DFT results

Within PBE, the (100) surface of In2GaTe3 [Immm, #71] (8.7 Å thick film) is found to have an E_surf of 0.3 J/m^2.